HfH(CH<sub>3</sub>O)<sub>3</sub> + BH<sub>3</sub> → HfH<sub>2</sub>(CH<sub>3</sub>O)<sub>2</sub> + BH<sub>2</sub>OCH<sub>3</sub> (gas-phase ligand exchange) was studied in ωB97X-D3(BJ), where its bond length r(Hf–O) (reactant 1, reacting bond) equals 1.92 angstrom, its MBO(Hf–O) for the reacting bond in the first reactant equals 1.02, its Hirshfeld atomic charge on hafnium in reactant 1 equals 0.79 e, its d(B–H) of the reacting bond in the second reactant equals 1.20 angstrom, its B–H Mayer bond order in the second reactant (reacting bond) equals 0.98 and its B Hirshfeld charge (reactant 2) equals 0.18 e.